We ran HSE on the (11-20) facet of ordered CdS0.4Se0.6 (R3m, no. 160) (6.3 Å thick) and found that its electron affinity is 3.81 eV.

When the (10-10) facet of CsI3Mg (P6_3/mmc, no. 194) (21.1 Å thick) is calculated with sX-LDA, the electron affinity is 2.19 eV.